Computed values

H/4H-SiC(0001) (one H on every first-layer Si), reaction Si-H* + Mo(PhEt)2 → Si-Mo(PhEt)(PhEt·H)* (Mo(PhEt)2 = bis(ethylbenzene)molybdenum), 0.98 nm² of surface per supercell | r2SCAN+rVV10 (remark: on the hexagonally stacked one of this polytype's two terraces; other bonds change too) | bond distance of the new H-C bond in the final state: 1.24 Å | bond distance of the new Mo-Si bond in the final state: 2.57 Å
H-terminated Si₀.₅Ge₀.₅(100)-(2×1) (one H per dimer atom), reaction Si-H* + Ru(dmbd)(CO)3 → Si-Ru(CO)3(dmbd·H)* (Ru(dmbd)(CO)3 = tricarbonyl(2,3-dimethylbutadiene)ruthenium), 1.22 nm² of surface per supercell | r2SCAN+rVV10 (remark: one random arrangement of the alloy) | bond distance of the new H-C bond in the final state: 1.13 Å | bond distance of the new Ru-Si bond in the final state: 2.52 Å